First-principles data

| Formula | System | Theory | In-As distance (bond to the leaving group) [Å] | Magnitude of the imaginary frequency [cm-1] | In-F distance (forming bond) [Å] | Angle between the forming bond and the bond to the leaving group [degrees] |
|---|---|---|---|---|---|---|
| second transition state for In–As bond cleavage in In(OH)2(H2O)-AsH2 (InAs cluster model) by HF in aqueous solution | no further explicit waters, etchant at 1 mol/L, a path on which the metal first binds the new group; at this point: In-F forms and H transfer | B3LYP-D4/C-PCM | 2.630 | 116 | 2.728 | 81 |